First-principles data

Task: estimate the r2SCAN result for Ag5Mg2Sn (Pbam, #55).
Answer: H2O adsorption energy (r2SCAN) -0.72 eV, NH3 adsorption energy (r2SCAN) -0.93 eV and r2SCAN adsorption energy difference (H2O minus NH3) 0.206 eV

Task: estimate the r2SCAN result for the Ir2Mo (001) surface (Cmcm, #63) (slab: large).
Answer: H2O adsorption energy (r2SCAN) -0.90 eV, NH3 adsorption energy (r2SCAN) -1.32 eV and r2SCAN adsorption energy difference (H2O minus NH3) 0.421 eV